DFT results

* Sr2Cd4AlInSi2 (C2), at 1 GPa: r²SCAN lowest optical phonon at the zone centre (negative if imaginary) 50.85 cm⁻¹
* CsK2F3 (P-3m1): GGA-PBEsol calculated band gap 5.86 eV
* Cu (copper), +1.8% shear strain between [001] and [110]: AM05 calculated band gap 0.00 eV [observed: unstrained Cu (Fm-3m): band gap 0 eV (a metal, no gap)]
* LaRhP (I4_1md), -1.6% uniaxial strain along [110]: r²SCAN+rVV10 density of states within about 0.2 eV of the Fermi level 0.503 states/eV per atom, energy relative to the unstrained cell 1.891 meV/atom, uniaxial stress, positive in tension -1.954 GPa